According to PBE, HfSSe (P2/m, #10) has a calculated band gap of 0.50 eV. At the PW91 level, MoRe (Pm-3m, #221) shows a calculated band gap of 0.00 eV. Measurements on MoRe (phase not stated) find a band gap of 0 eV (a metal, no gap). According to PBE, MnRhNiSn (F-43m, #216) (at 15 GPa) has a calculated band gap of 0.00 eV. According to LDA+SOC, HfTaC₂ (P4/mmm, #123) (on the lattice of TiTaC2) has a calculated band gap of 0.00 eV. According to MS2, B20 MnSi (P213) has a calculated band gap of 0.00 eV. In experiments on MnSi (P213), the band gap is 0 eV (a metal, no gap). At the AM05 level, In₃AlNSb₃ (Pmm2, #25) (-1% biaxial strain in the (001) plane) shows a calculated band gap of 0.00 eV. According to LDA, SbInSe₂Te (R3m, #160) (remark: doubtful: the gap is so narrow that the bands may be crossed or inverted) has a calculated band gap of 0.09 eV. At the HSE06@PBE level, LaYAl₂O₆ (R32, #155) (+2.4% biaxial strain in the (0001) plane) shows a calculated band gap of 6.72 eV.